an uncharged 180° domain wall in an SnS-type monolayer of PbGeTe2 (Ge and Te above, Pb and Te below), started on a row with a lower metal, two walls per 6 cells / DFT (PBEsol) (remark: not checked against measurements; the wall may be at a saddle, and functionals differ widely) / domain wall energy (negative if stripe domains are favored) 26.38 meV/Å / maximum polar displacement between domain walls normalized to the single-domain value 0.97
uncharged 180° domain wall in the SnS-prototype GeSe monolayer, at +2% strain along the armchair axis with the other axis held, started on a row with an upper metal, two walls per 6 cells / DFT-LDA (remark: not checked against measurements; the wall may be at a saddle, and functionals differ widely) / domain wall energy (negative if stripe domains are favored) 38.01 meV/Å / maximum polar displacement between domain walls normalized to the single-domain value 0.40
uncharged 180° domain wall in a CuInP2S6-type monolayer of CuAlP2S6, started between two rows of mobile ions, two walls per 4 cells / r2SCAN+rVV10 (remark: not checked against measurements; the wall may be at a saddle, and functionals differ widely) / domain wall energy (negative if stripe domains are favored) -16.69 meV/Å / width of the domain wall from the steepest gradient between rows 5.0 Å / maximum polar displacement between domain walls normalized to the single-domain value 1.03
uncharged 180° domain wall in the SnS-prototype SiS monolayer, two walls every 10 cells, initial wall centre on a row whose metal sits up / DFT (PBEsol) (remark: not checked against measurements; the wall may be at a saddle, and functionals differ widely) / domain wall energy (negative if stripe domains are favored) 259.87 meV/Å / width of the domain wall from the steepest gradient between rows 3.8 Å / maximum polar displacement between domain walls normalized to the single-domain value 1.06
an uncharged 180° domain wall in an SnS-type monolayer of GeS, at +4% strain along the armchair axis with the other axis held, started between two rows, two walls per 6 cells / r2SCAN+rVV10 (remark: not checked against measurements; the wall may be at a saddle, and functionals differ widely) / domain wall energy (negative if stripe domains are favored) 169.36 meV/Å / maximum polar displacement between domain walls normalized to the single-domain value 1.04